Calculations on a Zn atom (bonded to 4 O at 1.91 to 2.06 Å) in InGaZnO4 (amorphous, quench rate = 270 K/ps) (quenched sample no. 3, free of defects) with r2SCAN with semicore states (remark: such values missed their lab check; a learned potential made the glass) yield a quadrupole coupling C_Q of ⁶⁷Zn of -19.4 MHz.
With r2SCAN, we obtain for a Zn atom (bonded to 4 O; 3.55 Å from the defect) at interstitial H (charge -1; as H on metal; nearest metals Zn at 1.7 Å, In at 1.9 Å, Zn at 2.5 Å, In at 2.9 Å and Zn at 3.2 Å) in amorphous multicomponent oxide with In, Ga and Zn cations in a mole ratio of 1:1:4 (remark: such values missed their lab check; a learned potential made the glass; usually not the lowest form at this charge) a quadrupole coupling C_Q of ⁶⁷Zn of -34.6 MHz and a field-gradient asymmetry η of 0.72.
With r2SCAN, we obtain for a Zn atom (bonded to 4 O; 2.44 Å from the defect) at interstitial H (charge -1; as H on metal; nearest metals Zn at 1.7 Å, Zn at 1.7 Å, Zn at 2.4 Å, Zn at 3.1 Å and In at 3.1 Å) in amorphous multicomponent oxide with In, Ga and Zn cations in a mole ratio of 1:3:2 (remark: such values missed their lab check; a learned potential made the glass; usually not the lowest form at this charge) a quadrupole coupling C_Q of ⁶⁷Zn of 16.1 MHz and a field-gradient asymmetry η of 0.38.
Calculations on a Zn atom (bonded to 4 O at 1.96 to 2.27 Å) in non-crystalline In-Zn oxide of metal composition In:Zn = 1:1 (quenched sample no. 3, free of defects) with HSE06 on r2SCAN geometries (remark: such values missed their lab check; a learned potential made the glass; the sign means little, as η is near 1) yield a quadrupole coupling C_Q of ⁶⁷Zn of -21.7 MHz.
With HSE06 on r2SCAN geometries, we obtain for a Zn atom (bonded to 4 O; 3.95 Å from the defect) at an O vacancy holding one H (charge -1; as H on metal; the missing O was bonded to 1 In, 1 Ga and 1 Zn; nearest metals In at 2.2 Å, In at 2.6 Å, Ga at 3.3 Å, Zn at 3.6 Å and Ga at 3.8 Å) in amorphous multicomponent oxide with In, Ga and Zn cations in a mole ratio of 2:1:1 (remark: such values missed their lab check; a learned potential made the glass; it may ionize in a larger cell; metals trap two of the electrons, and in HSE06 such forms are almost never as stable as charge +1; includes a lasting rearrangement of the glass) a quadrupole coupling C_Q of ⁶⁷Zn of 28.7 MHz.
Calculations on a Zn atom (bonded to 4 O; 3.20 Å from the defect) at an O vacancy holding one H (charge +1; as H on metal; the missing O was bonded to 2 Ga and 2 Zn; nearest metals Ga at 1.8 Å, Zn at 2.1 Å, Ga at 2.4 Å, Zn at 2.6 Å and Ga at 3.4 Å) in amorphous Ga-Zn oxide (Ga:Zn = 2:1) with LAK on r2SCAN geometries (remark: such values missed their lab check; a learned potential made the glass) yield a quadrupole coupling C_Q of ⁶⁷Zn of 33.3 MHz.
Calculations on a Zn atom (bonded to 3 O; 1.90 Å from the defect) at an O vacancy (charge 0; the missing O was bonded to 4 Zn; nearest metals Zn at 1.4 Å, Zn at 1.9 Å, Zn at 1.9 Å, Ga at 3.3 Å and Zn at 3.5 Å) in non-crystalline Ga-Zn oxide of metal composition Ga:Zn = 1:5 with LAK on r2SCAN geometries (remark: such values missed their lab check; a learned potential made the glass) yield a quadrupole coupling C_Q of ⁶⁷Zn of 26.9 MHz.
With HSE06 on r2SCAN geometries, we obtain for a Zn atom (bonded to 4 O at 1.90 to 2.10 Å) in amorphous In-Zn oxide (In:Zn = 1:2) (defect-free, quenched sample 2) (remark: such values missed their lab check; a learned potential made the glass) a quadrupole coupling C_Q of ⁶⁷Zn of -18.4 MHz.
Calculations on a Zn atom (bonded to 4 O; 3.85 Å from the defect) at an O vacancy holding one H (charge -1; as H on metal; the missing O was bonded to 1 In and 3 Zn; nearest metals Zn at 1.9 Å, Zn at 2.0 Å, Zn at 2.1 Å, In at 2.1 Å and Zn at 3.0 Å) in non-crystalline In-Zn oxide of metal composition In:Zn = 1:3 with LAK on r2SCAN geometries (remark: such values missed their lab check; a learned potential made the glass; it may ionize in a larger cell; metals trap two of the electrons, and in HSE06 such forms are almost never as stable as charge +1) yield a quadrupole coupling C_Q of ⁶⁷Zn of 35.5 MHz.
Calculations on a Zn atom (bonded to 5 O; to 4 O without the defect; 2.05 Å from the defect) at an O vacancy (charge +2; the missing O was bonded to 1 In and 3 Zn; nearest metals Zn at 2.0 Å, Zn at 2.0 Å, Zn at 2.3 Å, In at 2.4 Å and In at 3.3 Å) in amorphous multicomponent oxide with In, Ga and Zn cations in a mole ratio of 1:1:2 with r2SCAN (remark: such values missed their lab check; a learned potential made the glass; includes a lasting rearrangement of the glass; the sign means little, as η is near 1) yield a quadrupole coupling C_Q of ⁶⁷Zn of -14.5 MHz and a field-gradient asymmetry η of 0.99.
With LAK on r2SCAN geometries, we obtain for a Zn atom (neighbours O at 1.91, 1.96, 2.02 and 2.08 Å; nearest metal In at 3.06 Å; 2.66 Å from the defect) at interstitial H (charge +1; as a hydroxyl; nearest metals In at 2.5 Å, In at 2.7 Å, Zn at 2.7 Å, In at 2.9 Å and In at 3.1 Å) in amorphous multicomponent oxide with In, Ga and Zn cations in a mole ratio of 10:1:1 (remark: such values missed their lab check; a learned potential made the glass) a quadrupole coupling C_Q of ⁶⁷Zn of 36.8 MHz and a field-gradient asymmetry η of 0.65.
Calculations on a Zn atom (bonded to 5 O; 3.66 Å from the defect) at an O vacancy holding two H (charge 0; as two H on metals; the missing O was bonded to 1 In, 1 Ga and 1 Zn; nearest metals Zn at 1.9 Å, Ga at 1.9 Å, In at 2.3 Å, Zn at 3.4 Å and Zn at 3.5 Å) in amorphous multicomponent oxide with In, Ga and Zn cations in a mole ratio of 5:1:6 with r2SCAN (remark: such values missed their lab check; a learned potential made the glass) yield a quadrupole coupling C_Q of ⁶⁷Zn of -24.4 MHz and a field-gradient asymmetry η of 0.28.
With HSE06 on r2SCAN geometries, we obtain for a Zn atom (bonded to 5 O; 3.92 Å from the defect) at an O vacancy holding one H (charge +1; as H on metal; the missing O was bonded to 2 In and 2 Zn; nearest metals In at 2.1 Å, In at 2.3 Å, Zn at 2.5 Å, Zn at 3.1 Å and In at 3.7 Å) in amorphous multicomponent oxide with In, Ga and Zn cations in a mole ratio of 2:1:2 (remark: such values missed their lab check; a learned potential made the glass) a quadrupole coupling C_Q of ⁶⁷Zn of 25.9 MHz.
With r2SCAN, we obtain for a Zn atom (bonded to 4 O at 1.86 to 2.13 Å) in amorphous multicomponent oxide with In, Ga and Zn cations in a mole ratio of 4:2:3 (quenched sample no. 3, free of defects) (remark: such values missed their lab check; a learned potential made the glass) a quadrupole coupling C_Q of ⁶⁷Zn of 26.1 MHz and a field-gradient asymmetry η of 0.63.
Calculations on a Zn atom (bonded to 5 O at 1.95 to 2.38 Å) in amorphous Ga-Zn oxide (Ga:Zn = 1:2) (defect-free, quenched sample 2) with LAK on r2SCAN geometries (remark: such values missed their lab check; a learned potential made the glass) yield a quadrupole coupling C_Q of ⁶⁷Zn of 23.4 MHz.
With LAK on r2SCAN geometries, we obtain for a Zn atom (bonded to 4 O; 2.76 Å from the defect) at interstitial H (charge +1; as a hydroxyl; nearest metals Zn at 2.4 Å, Zn at 2.4 Å, Zn at 2.4 Å, Zn at 2.5 Å and Zn at 2.5 Å) in non-crystalline In-Zn oxide of metal composition In:Zn = 1:5 (remark: such values missed their lab check; a learned potential made the glass) a quadrupole coupling C_Q of ⁶⁷Zn of 27.4 MHz.